Computed values

HfFe2C (hafnium iron carbide) (space group Fm-3m, #225) | DFT (r2SCAN) (remark: doubtful: it includes the strain energy of another functional's geometry) | ΔH_f 1.00 eV atom⁻¹
Hf-Co-Zn compound Hf6Co7Zn16 (space group Fm-3m, #225) | DFT-PBE | ΔH_f -0.16 eV atom⁻¹
Pb2SnTiO6 (space group Fm-3m) | DFT (r2SCAN) | ΔH_f -2.05 eV atom⁻¹
Ag2Se (space group Fm-3m) | DFT (LDA) | ΔH_f 0.04 eV atom⁻¹ [lab value: Ag2Se (P212121): formation enthalpy = -37.67 kJ/mol]
SnWO5 (space group I4mm) | DFT-PBEsol | ΔH_f -1.74 eV atom⁻¹
Dy-Mn-Pt-In compound DyMn2Pt4In2 (space group P6_3/mmc, #194) | DFT-PBE | ΔH_f -0.56 eV atom⁻¹
Li-Pd-In compound LiPdIn2 (space group Fm-3m, #225) | PET-OMat-S (machine-learned potential) | ΔH_f -0.46 eV atom⁻¹
Zr3NbN4 (zirconium niobium nitride) (space group Pm-3m, #221) | SevenNet-l3i5 (machine-learned potential) | ΔH_f -1.52 eV atom⁻¹